At the DFT-r2SCAN level, Pd impurity in WN (Pm-3m) (chemical-potential range limited by precipitation of the pure elements or by vacancies forming spontaneously, without other compounds as competing phases) (remark: not checked against measurements) shows an activation energy for interstitial diffusion at equilibrium under W-rich conditions, referenced to the most stable site of 4.68 eV and an activation energy for interstitial diffusion at equilibrium under N-rich conditions, referenced to the most stable site of 5.41 eV.
At the PBEsol on r2SCAN geometries level, In impurity in ZrN (Fm-3m) (chemical-potential range limited by precipitation of the pure elements or by vacancies forming spontaneously, without other compounds as competing phases) (remark: not checked against measurements) shows an activation energy for interstitial diffusion at equilibrium under Zr-rich conditions, referenced to the most stable site of 10.10 eV and an activation energy for interstitial diffusion at equilibrium under N-rich conditions, referenced to the most stable site of 13.07 eV.
According to PBEsol on r2SCAN geometries, Cu impurity in Pd2Si (P-62m) (chemical-potential range limited by precipitation of the pure elements or by vacancies forming spontaneously, without other compounds as competing phases) (remark: not checked against measurements; this route is in doubt) has an activation energy for interstitial diffusion at equilibrium under Pd-rich conditions, referenced to the most stable site of 2.78 eV and an activation energy for interstitial diffusion at equilibrium under Si-rich conditions, referenced to the most stable site of 2.79 eV.
At the optB86b-vdW on r2SCAN geometries level, Na impurity in HfB2 (P6/mmm) (chemical-potential range limited by precipitation of the pure elements or by vacancies forming spontaneously, without other compounds as competing phases) (remark: not checked against measurements; may not be converged with the cell's size; this route is in doubt) shows an activation energy for interstitial diffusion at equilibrium under Hf-rich conditions, referenced to the most stable site of 9.13 eV and an activation energy for interstitial diffusion at equilibrium under B-rich conditions, referenced to the most stable site of 12.26 eV.
At the optB86b-vdW on r2SCAN geometries level, Cd impurity in Ta2N (P-31m) (chemical-potential range limited by precipitation of the pure elements or by vacancies forming spontaneously, without other compounds as competing phases) (remark: not checked against measurements) shows an activation energy for interstitial diffusion at equilibrium under Ta-rich conditions, referenced to the most stable site of 6.53 eV and an activation energy for interstitial diffusion at equilibrium under N-rich conditions, referenced to the most stable site of 8.08 eV.
According to DFT-r2SCAN, In impurity in NbC (Fm-3m) (chemical-potential range limited by precipitation of the pure elements or by vacancies forming spontaneously, without other compounds as competing phases) (remark: not checked against measurements; this route is in doubt) has an activation energy for interstitial diffusion at equilibrium under Nb-rich conditions, referenced to the most stable site of 10.80 eV and an activation energy for interstitial diffusion at equilibrium under C-rich conditions, referenced to the most stable site of 10.87 eV.
At the RPBE on r2SCAN geometries level, Ir impurity in WC (P-6m2) (chemical-potential range limited by precipitation of the pure elements or by vacancies forming spontaneously, without other compounds as competing phases) (remark: not checked against measurements) shows an activation energy for interstitial diffusion at equilibrium under W-rich conditions, referenced to the most stable site of 10.14 eV and an activation energy for interstitial diffusion at equilibrium under C-rich conditions, referenced to the most stable site of 10.55 eV.
At the DFT-r2SCAN level, Rh impurity in TiC (Fm-3m) (chemical-potential range limited by precipitation of the pure elements or by vacancies forming spontaneously, without other compounds as competing phases) (remark: not checked against measurements) shows an activation energy for interstitial diffusion at equilibrium under Ti-rich conditions, referenced to the most stable site of 6.07 eV and an activation energy for interstitial diffusion at equilibrium under C-rich conditions, referenced to the most stable site of 6.87 eV.
At the PBEsol on r2SCAN geometries level, Ni impurity in ZrSi2 (Cmcm) (chemical-potential range limited by precipitation of the pure elements or by vacancies forming spontaneously, without other compounds as competing phases) (remark: not checked against measurements) shows an activation energy for interstitial diffusion at equilibrium under Zr-rich conditions, referenced to the most stable site of 3.07 eV and an activation energy for interstitial diffusion at equilibrium under Si-rich conditions, referenced to the most stable site of 3.07 eV.